Q: What does r2SCAN+rVV10 give for a Ru atom (bonded to 9 C, and to Al of the surface) of intact adsorbed Ru(EtCp)2 on bare AlN(10-10) (coverage 0.59 per nm²) (remark: partly dissociated, with a bond stretched by over 18%)?
A: The distance from Ru to its nearest bonded C neighbour is 2.15 Å, the distance from Ru to its farthest bonded C neighbor is 2.23 Å, the ruthenium–aluminum bond distance to the surface is 2.63 Å and the height above the topmost non-hydrogen atom of the adsorbate-free surface is 2.9 Å.